Simulation summary

PBEsol gives the (10-1) surface of Pt2AlGe [P21/c] a work function Φ of 4.38 eV.

r²SCAN predicts that the (100) surface of orthorhombic Fe5Co4Si [Cmmm, no. 65] has a work function Φ of 4.83 eV.

PBEsol gives the (0001) surface of trigonal Zr13Hg6N8 [P-3m1, no. 164] a work function Φ of 4.53 eV.

r²SCAN gives the (130) surface of W3BC [Cmcm] a work function Φ of 4.45 eV.

r²SCAN gives the (001) surface of LaSn [Cmcm] a work function Φ of 3.09 eV.

r²SCAN predicts that the (10-12) surface of hexagonal Ti2AuO [P6_3/mmc, no. 194] has a work function Φ of 3.60 eV.

r²SCAN predicts that the (001) surface of monoclinic LiTa4Os5 [C2/m, no. 12] has a work function Φ of 4.37 eV.

r²SCAN predicts that the (113) surface of tetragonal Pt5AlSi [P4/mmm, no. 123] has a work function Φ of 5.23 eV.